Simulation summary

According to RPBE//rev-vdW-DF2, the dissociation of adsorbed HCHO into adsorbed CH2 and O on CO-precovered Rh(111) (9.9 CO per nm²) (simulation cell of 1.01 nm² in the surface plane) (remark: not checked against measurements) has a reaction energy with each species adsorbed separately of 0.55 eV.